{"compound": "Ti₄W₂Al₃C₃", "space_group": "C2/c", "method": "DFT-r2SCAN", "states at the Fermi level [per eV per atom]": 0.32}
{"compound": "Ca₄Al₂N", "space_group": "I4₁/amd", "method": "DFT-r2SCAN", "states at the Fermi level [per eV per atom]": 0.27}